Simulation summary

| Formula | Space group | Case | Theory | Result |
|---|---|---|---|---|
| In6N3PAs2 | Cm | C incorporated on the N sublattice (site 2 of 3), 1 in 9 | r2SCAN meta-GGA | lattice constant a 14.50 Å; cell parameter along the b axis 3.799 Å; unit-cell edge length c 9.461 Å; average distance from the dopant site to its 4 nearest neighbors 2.244 Å; volume change per atom 0.015 % |
| TaNb2W2Mo | Amm2 | - | r2SCAN meta-GGA | lattice constant a 3.210 Å; cell parameter along the b axis 4.532 Å; unit-cell edge length c 13.82 Å |
| IrRh6Zn | P4/mmm | Ag incorporated on the Rh sublattice (next to 4 Ir and 8 Rh), 1 in 24 | r2SCAN meta-GGA | lattice constant a 3.814 Å; unit-cell edge length c 7.604 Å; average distance from the dopant site to its 12 nearest neighbors 2.716 Å; volume change per atom 0.545 % |
| SnGe2Se2Te | P3m1 | Ga incorporated on the Ge sublattice (site 2 of 4), 1 in 12 | r2SCAN meta-GGA | lattice constant a 4.084 Å; unit-cell edge length c 22.14 Å; average distance from the dopant site to its 6 nearest neighbors 2.963 Å; volume change per atom -0.013 % |
| InGa2Al2P5 | I-4m2 | Sn incorporated on the Ga sublattice, 1 in 6 | r2SCAN meta-GGA | lattice constant a 3.954 Å; unit-cell edge length c 27.92 Å; average distance from the dopant site to its 4 nearest neighbors 2.562 Å; volume change per atom 1.977 % |
| Hf2GeSiO8 | Cmm2 | - | r2SCAN meta-GGA | lattice constant a 6.423 Å; cell parameter along the b axis 6.467 Å; unit-cell edge length c 6.049 Å |
| Nb5Se4 | I4/m | Pt substituting for Nb (12-fold site), 10% Pt | r2SCAN meta-GGA | lattice constant a 10.05 Å; unit-cell edge length c 3.353 Å; average distance from the dopant site to its 12 nearest neighbors 2.888 Å; volume change per atom -0.785 % |
| Ba2LaTaO6 | R-3 | Pb incorporated on the Ta sublattice, 1 in 4 | r2SCAN meta-GGA | lattice constant a 6.184 Å; unit-cell edge length c 14.88 Å; average distance from the dopant site to its 6 nearest neighbors 2.141 Å; volume change per atom 1.444 % |
| ZrTiCu | P4/nmm | - | r2SCAN meta-GGA | lattice constant a 3.076 Å; unit-cell edge length c 10.87 Å |
| Sr3Cu2Zn2As4 | P-3m1 | Ni substituting for Cu, 1 in 6 | r2SCAN meta-GGA | lattice constant a 4.210 Å; unit-cell edge length c 15.94 Å; average distance from the dopant site to its 3 nearest neighbors 2.393 Å; volume change per atom -0.425 % |
| chalcopyrite zinc germanium phosphide | I-42d | Te incorporated on the Ge sublattice, 1 in 8 | r2SCAN meta-GGA | lattice constant a 5.480 Å; unit-cell edge length c 10.90 Å; average distance from the dopant site to its 4 nearest neighbors 2.661 Å; volume change per atom 2.803 % |
| CaCdPH | P6_3mc | - | HSE06 hybrid DFT | lattice constant a 4.243 Å; unit-cell edge length c 9.810 Å; density 4.005 g/cm^3; mean NN distance 2.205 Å; shortest interatomic distance 1.865 Å |
| TiO2-II | Pbcn | Ag substituting for Ti, 12.5% Ag | r2SCAN meta-GGA | lattice constant a 4.562 Å; cell parameter along the b axis 5.565 Å; unit-cell edge length c 4.929 Å; average distance from the dopant site to its 6 nearest neighbors 2.065 Å; volume change per atom 2.031 % |
| Al6Ge5 | R-3c | Ag substituting for Ge (6-fold site), 1 in 20 | r2SCAN meta-GGA | lattice constant a 11.39 Å; unit-cell edge length c 11.78 Å; average distance from the dopant site to its 6 nearest neighbors 2.589 Å; volume change per atom 0.074 % |
| In6N5As | P31m | - | r2SCAN meta-GGA | lattice constant a 6.348 Å; unit-cell edge length c 5.932 Å |
| orthorhombic iron disilicide | - | Na incorporated on the Si sublattice (site 1 of 2), 1 in 16 | DFT (PBEsol) | lattice constant a 9.951 Å; cell parameter along the b axis 7.780 Å; unit-cell edge length c 7.781 Å; average distance from the dopant site to its 9 nearest neighbors 2.542 Å; volume change per atom 3.127 % |